With r²SCAN, we obtain for Ca2GeNi3 [R-3m, no. 166] a volumetric mass density of 5.72 g/cm3, an energy relative to the most stable decomposition products of 64 meV per atom, a cohesive energy of 3.98 eV atom⁻¹ and a density of states at the Fermi energy of 0.56 per eV per atom.